monoclinic In3GaAl2Sb6 (space group P2), neutral vacant indium site (Va_In) (site 2 of 2), 24-atom supercell, elemental reference states / DFT-r2SCAN / formation energy: 2.74 eV
monoclinic CaAg6Al6 (space group C2/m), neutral calcium-on-silver antisite defect (Ca_Ag) (site 1 of 3), 26-atom supercell, elemental reference states / r2SCAN+SOC (remark: doubtful: it includes the strain energy of another functional's geometry) / formation energy: -1.05 eV
tetragonal Fe3PtAl4 (space group P4/mmm) / DFT-PBEsol / lattice constant a: 4.085 Å / lattice constant c: 5.796 Å / density: 8.078 g/cm³ / mean distance to the nearest neighbour: 2.481 Å / mean distance from Pt to its 8 nearest neighbours: 2.554 Å
orthorhombic Hf3Zr2ScCoBi2 (space group Ama2) / DFT-r2SCAN / density: 10.58 g/cm³ / mean distance to the nearest neighbour: 2.820 Å / lattice constant a: 7.342 Å / lattice constant b: 13.62 Å / lattice constant c: 7.785 Å / mean distance from Hf to its 2 nearest neighbours: 2.724 Å